First-principles data

crystal; symmetry; system; theory; result
WSi2C3; Imm2; -; optB88-vdW; density of states within about 0.2 eV of the Fermi level 0.426 states/eV per atom
Fe8N; -; (101)-cut slab, about 8 Å thick, with aluminum in place of the outermost iron; optPBE-vdW; "density of states within about 0.2 eV of the Fermi level 0.802 states/eV per atom; spin polarisation near the Fermi level -5.99 %; largest spin moment on one atom 2.752 μB"
Pt2Ag3; P42/m; (110) face, 8.9 Å slab; optB88-vdW; density of states within about 0.2 eV of the Fermi level 0.606 states/eV per atom
Nb2CrMn; Fm-3m; -; PBEsol+SOC; density of states within about 0.2 eV of the Fermi level 0.808 states/eV per atom